Computed values

* B1 Br1 Cl1 I1 (P21/m, No. 11): rev-vdW-DF2 ΔEf -0.70 eV atom⁻¹
* CaMg5Se6 (C2/m), +0.8% biaxial strain in the (100) plane: r2SCAN-L computed minimum vertical band gap 2.962 eV
* ordered Mo0.5W0.5Te2 (P-6m2, No. 187): LAK computed minimum vertical band gap 1.016 eV
* Fe1 Ni6 Pd1 (P-6m2, No. 187): EAM (force field) (remark: without LO-TO splitting) maximum zone-center phonon frequency (no LO-TO splitting) 290 cm^-1